Computed values

| crystal | symmetry | case | theory | net magnetic moment of the simulation cell (spin only) [μ_B] | highest spin moment of any atom [μ_B] |
|---|---|---|---|---|---|
| Y2C3N6 | C2/m | Se atom occupying a N lattice site (site 3 of 3), 1 in 18 | r2SCAN+rVV10 | 1 | 0.126 |